Simulation summary

compound	space group	system	functional	remark	result
TiPtZn$_2$(110) slab	Fm$\bar{3}$m, no. 225	-	DFT-LDA	-	surface energy 1.79 J/m²
SnAs$_2$	Pa$\bar{3}$, no. 205	-	r2SCAN+rVV10	-	formation energy -0.05 eV per atom
TiTaSbO$_6$	P$\bar{1}$, no. 2	-	r2SCAN+U	-	volume 12.3 Å³ per atom
Bi4Si3O12	I-43d	-	r2SCAN meta-GGA	-	electronic permittivity 3.93; lowest optical vibration at Γ 54 cm⁻¹; highest vibration at Γ, with the longitudinal shift 994 cm⁻¹
Ba$_2$WO$_3$F$_4$	Cc, no. 9	-	r2SCAN meta-GGA	-	electronic permittivity by r2SCAN 2.99
DyHf$_4$N$_6$	C2/m, no. 12	neutral vacant N site (VN)	r2SCAN meta-GGA	4f moments left out	change of the net moment by a vacancy 0.00 μB
LaSc$_3$Te$_6$	P2$_1$/m, no. 11	-	r2SCAN+rVV10	-	shear modulus 26 GPa; Young's modulus 68 GPa
FeZr$_{24}$W$_7$N$_{48}$	Cm, no. 8	-	r2SCAN meta-GGA	-	density 7.02 g/cm³; cohesive energy 6.71 eV/atom
BaCu$_2$Te$_2$	Pnma, no. 62	-	r2SCAN meta-GGA	-	volume 25.9 Å³ per atom
SrLaAuSi3	Fmmm	(012) surface	r2SCAN meta-GGA	-	surface energy 0.93 J/m²
Zr$_5$Ge$_2$Bi$_2$	Cmce, no. 64	-	r2SCAN meta-GGA	-	density 8.49 g/cm³; energy above competing phases -5 meV/atom; cohesive energy 5.25 eV/atom; states at Fermi level 0.61 per eV per atom
Sr$_2$Bi$_2$Te$_5$	P$\bar{3}$m1, no. 164	-	r2SCAN meta-GGA	-	net magnetic moment 0.00 μB per atom
Sc$_2$In$_4$O$_9$	P$\bar{3}$c1, no. 165	-	HSE06 hybrid DFT	-	complexity factor of the electrons in HSE06 1; electron mass in HSE06, in the lightest direction 0.32 mₑ; electron mass in HSE06, in the heaviest direction 0.36 mₑ; least vertical distance from the electrons' band to the next, near its edge, in HSE06 0.84 eV; assured complexity factor of the electrons in HSE06 1; assured density-of-states mass of the electrons in HSE06 0.32 mₑ
V$_3$SiC	Cmcm, no. 63	-	r2SCAN+rVV10	-	shear modulus 128 GPa; Young's modulus 324 GPa
Y$_2$Co$_3$Si(10$\bar{1}$7) slab	R$\bar{3}$m, no. 166	-	r2SCAN meta-GGA	-	surface energy 1.33 J/m²
Eu$_2$VO$_4$	I4/mmm, no. 139	-	r2SCAN meta-GGA	the magnetic order is undecided	net magnetic moment 0.00 μB per atom